Simulation summary

When an O atom (bonded to 2 In and 2 Zn at 1.99 to 2.25 Å) in amorphous In-Zn-O with In:Zn = 2:1 (quenched structure 8, no defects) is calculated with HSE06 on r2SCAN geometries (remark: such values missed their lab check; a learned potential made the glass), the ¹⁷O C_Q is 4.81 MHz.

When the gas-phase dissociative ionization e⁻ + Mg(EtCp)(NH2) → Mg(NH2) + EtCp⁺ + 2 e⁻ is calculated with CCSD(T)//ωB97X-D3(BJ) (remark: not checked against measurements; a ground state's spin is unsure), the thermodynamic threshold energy at 0 K is 11.59 eV.

We ran harmonic transition-state theory on RPBE//rev-vdW-DF2 on the reaction Mo((CH3)3CN)2Cl2* → Mo(CH3C(CH2)(CH3)N)((CH3)3CN)Cl2* + H* on Mo(110) precovered with 9.1 CO per nm² (A = 1.75 nm²) (remark: the surface itself rearranges; the layer rearranges into a higher form than its reference, and a lower one may exist; it may split as it lands; a ligand has nearly left the adsorbed molecule; may be too fast, as any rise to the separated fragments isn't counted; the reactant is unbound in this method, so this means little) and found that its log10 of the forward rate constant in s⁻¹ at 200 °C is 4.2, its log10 of the forward rate constant in s⁻¹ at 300 °C is 5.8 and its log10 of the forward rate constant in s⁻¹ at 400 °C is 6.9.

We ran G0W0@ωB97X-D3(BJ)//ωB97X-D3(BJ) on gaseous SiCl(NHMe) (name: chloro(methylamido)silicon) (remark: not checked against measurements) and found that its binding energy of occupied level 10 counted down from the HOMO, degenerate levels counted once is 22.4 eV, its binding energy of occupied level 11 counted down from the HOMO, degenerate levels counted once is 24.7 eV and its binding energy of occupied level 12 counted down from the HOMO, degenerate levels counted once is 28.0 eV.